Computed values

r2SCAN gives Hf$_{4}$CuAg intermetallic [P4/mmm] an average Bader volume of Hf of 18.1 Å3, an average Bader volume of Cu of 19.0 Å3 and an average Bader volume of Ag of 23.0 Å3.
r2SCAN predicts that MnAlP [Pnma] has an average Bader volume of Mn of 12.1 Å3, an average Bader volume of Al of 7.8 Å3 and an average Bader volume of P of 19.5 Å3.
r2SCAN+rVV10 predicts that BiIn3Se6 [P21/m] has an average Bader volume of Bi of 23.6 Å3, an average Bader volume of In of 18.1 Å3 and an average Bader volume of Se of 31.6 Å3.
r2SCAN+rVV10 predicts that TlAsBr$_{3}$ [C2/m] has an average Bader volume of Tl of 32.0 Å3, an average Bader volume of As of 24.6 Å3 and an average Bader volume of Br of 37.3 Å3.
r2SCAN predicts that W$_{2}$Ga$_{2}$Al$_{7}$ intermetallic [C2/m] has an average Bader volume of W of 31.4 Å3, an average Bader volume of Ga of 21.3 Å3 and an average Bader volume of Al of 10.1 Å3.
r2SCAN gives the lutetium ruthenium oxide Lu$_{6}$RuO$_{12}$ [R-3] an average Bader volume of Lu of 11.7 Å3, an average Bader volume of Ru of 9.8 Å3 and an average Bader volume of O of 13.3 Å3.
r2SCAN+rVV10 gives the francium rubidium sodium antimonide FrRbNaSb [P-3m1] an average Bader volume of Fr of 49.2 Å3, an average Bader volume of Rb of 33.7 Å3, an average Bader volume of Na of 14.3 Å3 and an average Bader volume of Sb of 75.2 Å3.
r2SCAN gives ScHf3Cu2 [P4mm] an average Bader volume of Sc of 12.8 Å3, an average Bader volume of Hf of 19.6 Å3 and an average Bader volume of Cu of 19.7 Å3.
r2SCAN predicts that Ti$_{5}$TaPt$_{2}$ intermetallic [P-4m2] has an average Bader volume of Ti of 11.5 Å3, an average Bader volume of Ta of 18.1 Å3 and an average Bader volume of Pt of 26.7 Å3.
r2SCAN+rVV10 gives the cesium lithium antimonide CsLi$_{2}$Sb [Pmmn] an average Bader volume of Cs of 45.4 Å3, an average Bader volume of Li of 4.4 Å3 and an average Bader volume of Sb of 71.1 Å3.
r2SCAN predicts that Sr9In4 [I4/m] has an average Bader volume of Sr of 26.8 Å3 and an average Bader volume of In of 68.2 Å3.
r2SCAN predicts that ScPdZn intermetallic [Cmcm] has an average Bader volume of Sc of 11.4 Å3, an average Bader volume of Pd of 23.8 Å3 and an average Bader volume of Zn of 16.0 Å3.